When Na2NiCl4 (space group I41/amd) (+4.5% biaxial strain in the (001) plane, other dimensions held) is calculated with PBEsol, the mean distance to the nearest neighbour is 2.419 Å, the shortest distance from Ni to its first shell of neighbours is 2.261 Å and the longest distance from Ni to its first shell of neighbours is 2.261 Å. We ran PBE on Ni2Ge (space group Pnma, no. 62) (+1% biaxial strain in the (100) plane, other dimensions held) and found that its mean distance to the nearest neighbour is 2.411 Å, its shortest distance from Ni to its first shell of neighbours is 2.396 Å and its longest distance from Ni to its first shell of neighbours is 2.823 Å. When Cu3VSe2S2 (space group Cmm2, no. 35) (+2.4% biaxial strain in the (010) plane, other dimensions held) is calculated with r²SCAN, the mean distance to the nearest neighbour is 2.277 Å, the shortest distance from Se to its first shell of neighbours is 2.341 Å and the longest distance from Se to its first shell of neighbours is 2.436 Å. We ran PBEsol on a sheet of RuFeBr6 (+1.6% biaxial strain in its plane) (remark: doubtful) and found that its mean distance to the nearest neighbour is 2.479 Å, its height between the outermost atoms is 2.810 Å, its shortest distance from Br to its first shell of neighbours is 2.473 Å and its longest distance from Br to its first shell of neighbours is 2.525 Å. When VMoSe2Te2 (space group P3m1, no. 156) (on the lattice of WMoSe2Te2) is calculated with rev-vdW-DF2, the mean distance to the nearest neighbour is 2.584 Å and the mean distance from the V site to its 6 nearest neighbours is 2.594 Å. We ran PBEsol on VMoO5 (space group I4mm) (on the lattice of HfMoO5) and found that its mean distance to the nearest neighbour is 1.906 Å and its mean distance from the V site to its 5 nearest neighbours is 1.918 Å. When TaWO4 (space group P-42_1m, no. 113) (+3% uniaxial strain along [100], other dimensions held) is calculated with r²SCAN, the mean distance to the nearest neighbour is 2.023 Å, the shortest distance from O to its first shell of neighbours is 1.970 Å and the longest distance from O to its first shell of neighbours is 2.123 Å. We ran r²SCAN on InAl2GaP3Sb (space group P1, no. 1) (on the lattice of InAl2GaAs3Sb) and found that its mean distance to the nearest neighbour is 2.477 Å and its mean distance from the P site to its 4 nearest neighbours is 2.517 Å. When Hf3TiS8 (space group P-4m2, no. 115) (on the lattice of Hf3ZrS8) is calculated with PBE, the mean distance to the nearest neighbour is 2.517 Å and the mean distance from the Ti site to its 4 nearest neighbours is 2.482 Å. When MgSiN2 (space group R3m) (on the lattice of MgGeN2) is calculated with LDA, the mean distance to the nearest neighbour is 1.810 Å and the mean distance from the Si site to its 4 nearest neighbours is 1.873 Å. When HfMoN2 (space group P-6m2, no. 187) (+2.4% biaxial strain in the (11-20) plane, other dimensions held) is calculated with PBE, the mean distance to the nearest neighbour is 2.268 Å, the shortest distance from Hf to its first shell of neighbours is 2.294 Å and the longest distance from Hf to its first shell of neighbours is 2.315 Å. When WMoO6 (space group P2_1/m, no. 11) (+3% uniaxial strain along [001], other dimensions held) is calculated with PBE, the mean distance to the nearest neighbour is 1.829 Å, the shortest distance from O to its first shell of neighbours is 1.723 Å and the longest distance from O to its first shell of neighbours is 1.929 Å. We ran r²SCAN on Li3NbO4 (space group Pnma, no. 62) (on the lattice of Li3VO4) and found that its mean distance to the nearest neighbour is 1.854 Å and its mean distance from the Nb site to its 4 nearest neighbours is 1.846 Å. We ran PBEsol on TbCdAs (space group P-6m2, no. 187) (on the lattice of TbInAs) and found that its mean distance to the nearest neighbour is 2.899 Å and its mean distance from the Cd site to its 3 nearest neighbours is 2.699 Å. We ran PBEsol on ScNbSiGe (space group Pmc2_1, no. 26) (on the lattice of ScVSiGe) and found that its mean distance to the nearest neighbour is 2.515 Å and its mean distance from the Nb site to its 7 nearest neighbours is 2.671 Å. We ran LDA on YCd (space group Pm-3m) (on the lattice of TmCd) and found that its mean distance to the nearest neighbour is 3.146 Å and its mean distance from the Y site to its 8 nearest neighbours is 3.146 Å.